DFT results

The reaction O-Sb(OEt)2* + H2O → O-Sb(OH)(OEt)* + EtOH (co-reactant's ligand exchange; following O-H* + Sb(OEt)3 → O-Sb(OEt)2* + EtOH; the grafted Sb is bonded to one O of the surface) on low-cristobalite SiO2(101) with 4.9 single silanol groups per square nanometre (surface cell area 1.63 nm²) was studied in r2SCAN+rVV10, where its R(H-O) in the transition-state geometry, new bond equals 1.09 Å, its R(Sb-O) in the transition-state geometry, new bond equals 2.25 Å, its TS bond length of the O–H bond that is cleaved equals 1.37 Å, its TS bond length of the Sb–O bond that is cleaved equals 2.14 Å and its minimum possible magnitude of the imaginary frequency at the saddle point equals 357 cm⁻¹.